First-principles data

Calculations on a Ca_Ga center in gallium mononitride (GaN) (charge +1, spin 1, about Cs symmetry, nucleus: Ga with 4 N at 1.93 to 1.95 Å, 3.4 Å from the atom with the most spin, mean of 2 alike) with PBEsol on HSE06 geometries (remark: the isotropic part lacks core polarization) yield a gallium-69 contact hyperfine constant of -9.51 MHz and a b(⁶⁹Ga) (axial hf term, A∥ = a + 2b) of 0.28 MHz.

Calculations on the C_As-Ga_As complex in gallium monoarsenide (GaAs) (charge 0, spin 1/2, about Cs symmetry, nucleus: Ga with 1 Ga at 2.38 Å and 3 As at 2.45 to 2.47 Å, 2.38 Å from the atom with the most spin) with PBEsol on HSE06 geometries (remark: probably depends on the cell's size; rough, as it's sensitive to the k-mesh; the isotropic part lacks core polarization) yield a gallium-69 contact hyperfine constant of -41.9 MHz and a b(⁶⁹Ga) (axial hf term, A∥ = a + 2b) of -0.68 MHz.

Calculations on Be on Ga's site next to interstitial Li in beta-Ga2O3 [C2/m] (charge +1, spin 1/2, on the Ga site with 4 O at a mean 1.84 Å, about Cs symmetry, nucleus: Ga with 4 O at 1.82 to 1.89 Å, 4.25 Å from the atom with the most spin, mean of 2 alike) with DD-PBE0 on HSE06 geometries (remark: the isotropic part lacks core polarization) yield a gallium-69 contact hyperfine constant of -5.54 MHz and a b(⁶⁹Ga) (axial hf term, A∥ = a + 2b) of 1.01 MHz.

Calculations on the N_P-Si_Ga complex in gallium monophosphide (GaP) (charge 0, spin 1/2, about Cs symmetry, nucleus: Ga with 4 P at 2.35 to 2.41 Å, 4.07 Å from the atom with the most spin, mean of 2 alike) with DD-PBE0 on HSE06 geometries (remark: probably depends on the cell's size; the isotropic part lacks core polarization) yield a gallium-69 contact hyperfine constant of 191 MHz and a b(⁶⁹Ga) (axial hf term, A∥ = a + 2b) of 4.50 MHz.